{"compound": "stannous oxide (SnO)", "system": "two-dimensional crystal, +4% uniaxial strain along a shortest lattice vector, other dimensions held", "method": "PBE+D3(BJ)", "IP [eV]": 5.30}
{"compound": "Bi2Sb2Te3Se3", "system": "two-dimensional crystal, +0.8% biaxial strain in its plane", "method": "HSE06@PBE", "IP [eV]": 5.58}
{"compound": "yttrium sesquitelluride (Y2Te3)", "system": "two-dimensional crystal", "method": "HSE06@PBE", "IP [eV]": 6.20}
{"compound": "Sn2HfS5Se", "system": "two-dimensional crystal, -1.5% biaxial strain in its plane", "method": "SCAN", "remark": "doubtful", "IP [eV]": 6.55}